First-principles data

Neutral carbon on the nitrogen site (CN) in rhombohedral Sc<sub>8</sub>CN<sub>3</sub>S<sub>3</sub> (space group R-3m) (60-atom simulation cell, with respect to the elemental phases) was studied in mBEEF (remark: doubtful: it includes the strain energy of another functional's geometry), where its E<sub>f</sub> equals 2.12 eV.

Within HSE06 hybrid DFT, a (101)-oriented surface of tetragonal Zr<sub>2</sub>Co<sub>2</sub>Au (space group P4/mbm) (10.3 Å thick film) is found to have a computed band gap of 0.00 eV.

Ca substituting for Y (5-fold site) in Y5Co2Si (space group Fmmm) (1 in 20) was studied in r2SCAN meta-GGA, where its D(E) averaged from about 0.4 eV below to about 0.4 eV above E<sub>F</sub> equals 0.903 states/eV per atom.

Within rev-vdW-DF2, lead incorporated on the arsenic sublattice (PbAs) (site 2 of 3) in tetragonal Sr<sub>2</sub>PtCu<sub>3</sub>As<sub>4</sub> (space group P-4m2) (doped with 25% lead) is found to have a D(E) averaged from about 0.4 eV below to about 0.4 eV above E<sub>F</sub> of 0.346 states/eV per atom.

rhombohedral Ba<sub>8</sub>Ir<sub>4</sub>CuAu<sub>3</sub> (space group R3m) was studied in PET-OMat-S (machine-learned potential), where its second-order elastic constant C<sub>11</sub> equals 51.84 GPa, its second-order elastic constant C<sub>12</sub> equals 24.69 GPa, its second-order elastic constant C<sub>13</sub> equals -0.82 GPa, its second-order elastic constant C<sub>33</sub> equals -1.68 GPa, its second-order elastic constant C<sub>44</sub> equals -0.44 GPa and its highest phonon frequency at q = 0 for the cell used in the calculation equals 180.3 1/cm.

Within HSE06 hybrid DFT, the (10-10) surface of Hf3Co2Au3 (space group P-62m) (18.0 Å film) is found to have a computed band gap of 0.00 eV.

Within HISS, cubic Be<sub>6</sub>Mn<sub>8</sub>Si<sub>6</sub>O<sub>24</sub>SeS (space group P23) (remark: not the ground state) is found to have a volume of 12.4 A^3/atom.

Within DFT (PBEsol), the (11-20) surface of Al2BPAs2 (space group P3m1) (5.6 Å film) is found to have a computed lowest direct bandgap of 0.316 eV.